Crystal	System	Theory	Remark	⟨ε_∞⟩
tetragonal (P42/nmc) ZrO2 with Ga on 6.25% of the cation sites and compensating vacancies on 1.56% of the O sites	clamped to the polar phase's (111) plane at -2% biaxial strain, in its own lowest orientation, one quasi-random Zr30Ga2O63 cell	DFT-PBEsol	not checked against measurements	5.45
Mg-doped tetragonal (P42/nmc) HfO2 with Mg on 6.25% of cation sites and compensating vacancies on 3.12% of O sites	on a (001) polar-phase template at 0% epitaxial strain, in its own energetically favored orientation, one Hf30Mg2O62 quasirandom configuration	DFT-r2SCAN	not checked against measurements; the tetragonal cell is distorted, and is tetragonal only on average	4.57
tetragonal (P42/nmc) ZrO2 with Fe on 18.8% of the cation sites and compensating vacancies on 4.69% of the O sites	stress-free, one quasi-random Zr26Fe6O61 cell	DFT-r2SCAN	not checked against measurements; the tetragonal cell is distorted, and is tetragonal only on average	5.27
tetragonal (P42/nmc) HfO2 with uncompensated vacancies on 3.12% of the O sites	clamped to the polar phase's (111) plane at -2% biaxial strain, in its own lowest orientation, Hf32O62 cell	DFT-PBEsol	not checked against measurements; the tetragonal cell is distorted, and is tetragonal only on average	5.41